Simulation summary

amorphous Si3N4 with 4.3 NH2 and 4.3 NH per nm², reaction [C9H21NO3Si]H* + Hf(NMe2)4 → [C9H21NO3Si]Hf(NMe2)3* + HNMe2 (Hf(NMe2)4 = tetrakis(dimethylamido)hafnium) at a full inhibitor layer of (3-aminopropyl)triethoxysilane (bound by APTES → SiC9H22NO3* + H*; 1.7 per nm²), 1.16 nm² cell | r²SCAN+rVV10 (remark: an unconfirmed saddle; one patch of a glass that a learned potential made; the reference layer relaxed to a lower form; the slab has a lower form) | TS H···N distance, shorter reacting contact 1.26 angstrom | reacting H-N distance at the transition state (longer of two) 1.36 angstrom | TS Hf···N distance, shorter reacting contact 2.24 angstrom | reacting Hf-N distance at the transition state (longer of two) 2.44 angstrom
amorphous SiO2 with 4.1×10¹⁴ OH/cm², reaction O-H* + ZrCp(NMe2)3 → O-Zr(C5H5)(NMe2)2* + HNMe2 (ZrCp(NMe2)3 = (cyclopentadienyl)tris(dimethylamido)zirconium) at a full inhibitor layer of (dimethylamino)trimethylsilane (bound by SiMe3(NMe2) + H* → SiC3H9* + C2H7N; 2.8 per nm²), less one molecule per cell,, 1.45 nm² of surface per supercell | r²SCAN+rVV10 (remark: an unconfirmed saddle; one patch of a glass that a learned potential made; the slab has a lower form) | reacting H-N distance at the transition state 1.26 angstrom | reacting Zr-O distance at the transition state 3.87 angstrom | reacting O-H distance at the transition state 1.25 angstrom | reacting Zr-N distance at the transition state 2.23 angstrom
bare WC(0001), ending in W, reaction [C6H5N]H* + Hf(NMe2)4 → [C6H5N]Hf(NMe2)3* + HNMe2 (Hf(NMe2)4 = tetrakis(dimethylamido)hafnium) at a full inhibitor layer of aniline (bound by aniline → C6H6N* + ½ H2; 3.4 per nm²), 0.88 nm² cell | r²SCAN+rVV10 (remark: the layer has a lower form) | TS H···N distance, shorter reacting contact 1.21 angstrom | reacting H-N distance at the transition state (longer of two) 1.42 angstrom | TS Hf···N distance, shorter reacting contact 2.20 angstrom | reacting Hf-N distance at the transition state (longer of two) 2.43 angstrom
amorphous HfO2 with 6.7×10¹⁴ OH/cm², reaction O-H* + Hf(NMe2)4 → O-Hf(NMe2)3* + HNMe2 (Hf(NMe2)4 = tetrakis(dimethylamido)hafnium) at a full inhibitor layer of butyl(dimethylamino)dimethylsilane (bound by SiMe2(nBu)(NMe2) + H* → SiC6H15* + C2H7N; 2.5 per nm²), less one molecule per cell,, 1.19 nm² of surface per supercell | r²SCAN+rVV10 (remark: one patch of a glass that a learned potential made) | reacting H-N distance at the transition state 1.50 angstrom | reacting Hf-O distance at the transition state 2.27 angstrom | reacting O-H distance at the transition state 1.09 angstrom | reacting Hf-N distance at the transition state 2.23 angstrom
clean (110) surface of tungsten, reaction [C6H5N]H* + Hf(NMe2)4 → [C6H5N]Hf(NMe2)3* + HNMe2 (Hf(NMe2)4 = tetrakis(dimethylamido)hafnium) at a full inhibitor layer of aniline (bound by aniline → C6H6N* + ½ H2; 2.7 per nm²), less one molecule per cell,, 1.48 nm² of surface per supercell | r²SCAN+rVV10 | TS H···N distance, shorter reacting contact 1.23 angstrom | reacting H-N distance at the transition state (longer of two) 1.43 angstrom | TS Hf···N distance, shorter reacting contact 2.19 angstrom | reacting Hf-N distance at the transition state (longer of two) 3.92 angstrom